Computed values

Cs6Br3ClF2 (C2/m) by DFT-HSE06 -> calculated minimum direct band gap 5.60 eV, calculated band gap in the presence of spin-orbit coupling 5.45 eV, calculated minimum direct band gap with spin-orbit coupling 5.45 eV
Tl2AlF5 (Cmcm, #63) by DFT-r2SCAN -> c-axis hole effective mass 0.50 m₀, hole effective mass along the b axis 2.5 m₀, m*h,a 2.5 m₀
Sr2Rh3PtGe4 (P-4m2) by DFT-r2SCAN -> V/N 19 Å^3/atom
K2NaAcBr6 (P2_1/c, #14) by r²SCAN+rVV10 -> DOS-weighted average of E − E_VBM over occupied Br 4p states -0.74 eV